Calculated properties

vdW-DF2 gives Ca2HfTiO6 [I4/m] (+2.4% uniaxial strain along [100]) an elastic strain energy of 4.150 meV/atom and a uniaxial stress (tension positive) of 4.488 GPa.